DFT results

We ran LAK ΔSCF on r2SCAN geometries on an O atom (neighbours Ga at 1.85 Å (which has 4 O), Ga at 1.88 Å (5 O), Ga at 1.93 Å (4 O); 2.61 Å from the defect) at an O vacancy (charge 0; the missing O was bonded to 2 Ga and 1 Zn; nearest metals Ga at 1.4 Å, Zn at 1.7 Å, Ga at 1.8 Å, Zn at 3.3 Å and Ga at 3.5 Å) in amorphous gallium zinc oxide with an atomic Ga:Zn ratio of 2:1 (remark: not checked against measurements; a learned potential made the glass) and found that its ΔE<sub>B</sub>(O 1s) with respect to the pristine-film O average is 0.03 eV.

We ran PBEsol ΔSCF on r2SCAN+rVV10 geometries on an O atom (in C9H21O3Ti; bonded to C and Ti) of the adsorbed product of the step Ti(OiPr)4 → Ti(OiPr)3* + OiPr* on clean anatase TiO<sub>2</sub>(101) (surface coverage 0.86 nm⁻²) (remark: not checked against measurements; the product may have lower forms) and found that its O 1s core-level shift (CLS) vs. O bonded to C and Ti in gas-phase Ti(OiPr)4 is 0.91 eV.